Simulation summary

r2SCAN+rVV10 run on amorphous 45.7ZrO2·14.3Y2O3·26.3SrO·13.7HfO2 (remark: a learned potential made the glass) finished: density = 5.616 g/cm³, Young's modulus = 115 GPa, mean coordination of the cations = 6.34, mean bond length = 2.278 Å, formation energy = -3.66 eV/atom